sinoite (disilicon dinitride oxide), Al-for-Si substitution complexed with a N antisite on the O site, charge 0, spin 1, about C1 symmetry, nucleus: Si with 4 N at 1.69 to 1.75 Å, 1.75 Å from the atom with the most spin by HSE06 → Voronoi spin population of the atom -0.005 electrons, s contribution to the site's PAW-sphere spin magnetisation -0.006 electrons, local p-channel spin population (PAW-sphere projection) -0.017 electrons, atomic d spin population ρd (PAW sphere) 0.006 electrons
m-hafnium oxide, C-for-O substitution complexed with a Si-for-Hf substitution, charge -1, spin 1/2, on the O site with 4 Hf at a mean 2.20 Å, about C1 symmetry, nucleus: Hf with 6 O at 2.03 to 2.26 Å and 1 C at 2.38 Å, 2.38 Å from the atom with the most spin by DD-PBE0 on HSE06 geometries (remark: this charge is never the stable one) → Voronoi spin population of the atom 0.057 electrons
ordered Hf0.5Zr0.5O2 (Pc, No. 7), Ga-for-Hf substitution complexed with a Sc-for-Hf substitution, polar orthorhombic phase, Hf and Zr in alternate (001) planes, charge -1, spin 1/2, about C1 symmetry, nucleus: Sc with 7 O at 2.05 to 2.41 Å, part of the defect, 2.41 Å from the atom with the most spin by HSE06 (remark: this charge is never the stable one) → Voronoi spin population of the atom -0.007 electrons, s contribution to the site's PAW-sphere spin magnetisation -0.001 electrons, local p-channel spin population (PAW-sphere projection) -0.001 electrons, atomic d spin population ρd (PAW sphere) -0.006 electrons
4H-silicon carbide (P63mc, No. 186), Cl-for-C substitution complexed with a Ti-for-Si substitution, 4H polytype, charge +1, spin 1, on the quasi-cubic site of C and the quasi-cubic site of Si, about Cs symmetry, nucleus: C with 4 Si at 1.87 to 1.89 Å, 5.98 Å from the atom with the most spin by r2SCAN on HSE06 geometries (remark: the ground state is unsure) → Voronoi spin population of the atom 0.027 electrons
diamond cubic silicon (Fd-3m, No. 227), Pt on a lattice site complexed with an interstitial Na atom, charge 0, spin 1/2, about C1 symmetry, nucleus: Pt with 4 Si at 2.32 to 2.38 Å and 1 Na at 2.67 Å, part of the defect and with the most spin by r2SCAN on HSE06 geometries (remark: the ground state is unsure) → Voronoi spin population of the atom 0.195 electrons
A-type lanthanum oxide, Y-for-La substitution complexed with a vacant O site, charge +1, spin 1/2, on the O site with 6 La at a mean 2.73 Å, about Cs symmetry, nucleus: La with 7 O at 2.35 to 2.75 Å, 3.82 Å from the atom with the most spin by PBEsol on HSE06 geometries → Voronoi spin population of the atom 0.001 electrons
zincblende gallium arsenide (F-43m, No. 216), S-for-As substitution complexed with an interstitial H atom, charge +1, spin 1/2, about C3v symmetry, nucleus: Ga with 4 As at 2.44 to 2.45 Å, 5.86 Å from the atom with the most spin, mean of 3 alike by HSE06 (remark: this charge is never the stable one) → Voronoi spin population of the atom 0.005 electrons, s contribution to the site's PAW-sphere spin magnetisation 0.002 electrons, local p-channel spin population (PAW-sphere projection) 0.003 electrons
zincblende Si0.5Ge0.5 (F-43m, No. 216), Ag-for-Si substitution, an ordered alloy, charge 0, spin 1/2, about Cs symmetry, nucleus: Si with 4 Ge at 2.40 to 2.42 Å, 2.4 Å from the atom with the most spin, mean of 2 alike by DD-PBE0 on HSE06 geometries (remark: not the lowest state that a search found; not HSE06's ground state; may be spin-contaminated; sensitive to the k-mesh) → Voronoi spin population of the atom -0.004 electrons